O vacancy in amorphous In–Ga–Zn–O with a cation ratio In:Ga:Zn of 4:1:1, EF = E_CBM, μ = ½E(O₂) by HISS (remark: a learned potential made the glass; not checked against measurements) -> standard deviation over sites of the formation energy (charge +2) 0.64 eV
gaseous HfF(NH2), name: amidofluorohafnium by binary-encounter-Bethe (BEB) theory on Hartree-Fock orbitals with an ωB97M-V threshold (remark: not checked against measurements; Hartree-Fock's electronic state may differ from DFT's; the spin-orbit correction may lower a closed shell slightly too much) -> electron-impact ionization rate coefficient (Maxwellian electrons, kT = 2 eV) 1.1e-15 m³/s, electron-impact ionization rate coefficient (Maxwellian electrons, kT = 3 eV) 5.2e-15 m³/s, electron-impact ionization rate coefficient (Maxwellian electrons, kT = 5 eV) 2.1e-14 m³/s, electron-impact ionization rate coefficient (Maxwellian electrons, kT = 10 eV) 7.6e-14 m³/s
α-cristobalite SiO₂(101) surface with 4.9 NH₂/nm², band of the antisymmetric N-H stretch of weakly hydrogen-bonded NH2 bonded to Si (one mode per cell) at the reacting site before the step N-H* + SiMe3(NMe2) → N-SiMe3* + HNMe2, in-plane cell area of 1.6 nm² by r2SCAN+rVV10 (remark: one of several forms of this termination) -> mean length of the stretching bonds 1.009 Å, Cartesian force constant between the bond's two atoms (along the bond) 42.6 eV/Å²
amorphous In-Ga-Zn oxide (In:Ga:Zn = 2:1:1), O atom (neighbours Zn at 1.92 Å (which has 4 O), In at 2.03 Å (6 O), In at 2.13 Å (6 O); 3.4 Å from the defect) at an O vacancy (charge 0; the missing O was bonded to 2 In and 2 Zn; nearest metals In at 1.3 Å, In at 1.8 Å, Zn at 2.3 Å, Zn at 2.7 Å and Ga at 3.5 Å) by DFT (r2SCAN) (remark: such values missed their lab check; a learned potential made the glass; includes a lasting rearrangement of the glass) -> quadrupole coupling C_Q of ¹⁷O 5.10 MHz, field-gradient asymmetry η 0.54
low-density amorphous structure of InGaZnO₄ at 5.24 grams per cubic centimetre, O atom (bonded to 2 In and 2 Zn; 3.96 Å from the defect) at an O vacancy (charge 0; the missing O was bonded to 2 In and 2 Zn; nearest metals In at 1.5 Å, Zn at 2.3 Å, In at 2.3 Å, Zn at 3.3 Å and Ga at 3.4 Å) by HSE06 on r2SCAN geometries (remark: such values missed their lab check; a learned potential made the glass) -> quadrupole coupling C_Q of ¹⁷O 4.57 MHz
2H-tungsten disulfide, C at the S position, dopant-favourable growth limit, (Δμ_C, Δμ_S) = (0, -1.17) eV with respect to the elements by r2SCAN+rVV10 with HSE06 band edges (remark: not checked against measurements) -> formation energy with Fermi level at valence band top (charge 0) 2.62 eV, formation energy with Fermi level at valence band top (charge -1) 3.27 eV, formation energy with Fermi level in mid gap 2.48 eV
amorphous indium-gallium oxide (3:1 In:Ga), O atom (bonded to 2 In and 1 Ga; 3.23 Å from the defect) at an O vacancy (charge 0; the missing O was bonded to 3 In; nearest metals In at 1.8 Å, In at 2.2 Å, In at 2.3 Å, In at 2.8 Å and Ga at 3.8 Å) by HSE06 on r2SCAN geometries (remark: such values missed their lab check; a learned potential made the glass) -> quadrupole coupling C_Q of ¹⁷O 5.03 MHz
reaction Ru(C6H6)(chd)* → Ru(C6H6)* + chd* on Ru(0001) precovered with 10.1 H per nm², 1.59 nm² cell, chd: 1,3-cyclohexadiene by r2SCAN+rVV10//rev-vdW-DF2 (remark: the same calculation in rev-vdW-DF2 missed its lab check on clean surfaces' barriers; the search may have missed a lower arrangement of the layer; only an estimate, as no saddle converged) -> activation barrier from the adsorbed reactant 5.70 eV, energy of the transition state relative to the gas-phase reactant 3.87 eV
O-O dimer formed by self-trapped holes (peroxide, defect charge +2) in an amorphous oxide with cation ratio In:Ga:Zn = 4:2:3, on atoms within a few Å of an O site at the VBM, initially bonded to Zn (1.90 Å), In (2.04 Å) and In (2.17 Å) by hybrid DFT (HSE06) (remark: a learned potential made the glass; not checked against measurements, and a related check on crystals missed; one site in one model) -> transition level below conduction band (+2/0) 1.11 eV, transition level above valence band (+2/0) 0.98 eV
HCl adsorbed on the clean Mo(110) surface, coverage 0.89 × 10¹⁴ cm⁻², molecular state by vdW-DF2 (remark: the same calculation in r2SCAN+rVV10 missed its lab check; at best metastable, as a reacted form is lower in r2SCAN+rVV10) -> adsorption energy (negative if bound) -0.20 eV
the gas-phase reaction Fe(iPr-amd)2 + NH3 → Fe(NH2)(iPr-amd) + HiPr-amd, iPr-amd: N,N'-diisopropylacetamidinato by ωB97M(2)//PBE0-D3(BJ) (remark: not checked against measurements) -> reaction enthalpy at 298 K 93.1 kJ/mol
gaseous FeOBr, name: bromooxoiron by binary-encounter-Bethe (BEB) theory on Hartree-Fock orbitals with an ωB97M-V threshold (remark: not checked against measurements; its ionization threshold is unsure; Hartree-Fock's electronic state may differ from DFT's) -> total electron-impact ionization cross section at 100 eV 7.81 Å², total electron-impact ionization cross section at 200 eV 6.47 Å², total electron-impact ionization cross section at 500 eV 4.02 Å², total electron-impact ionization cross section at 1000 eV 2.51 Å²